First-principles data

optB86b-vdW on r2SCAN geometries run on Ta (Im-3m), dissolved Ir (remark: the same calculation in r2SCAN missed its lab check on differences between solutes) finished: equilibrium activation energy of diffusion by vacancies, from its most stable site = 4.86 eV
RPBE on r2SCAN geometries run on hexagonal Hf (P63/mmc, No. 194), dissolved Y (remark: the same calculation in r2SCAN missed its lab check on differences between solutes) finished: equilibrium activation energy of diffusion by vacancies, from its most stable site = 3.06 eV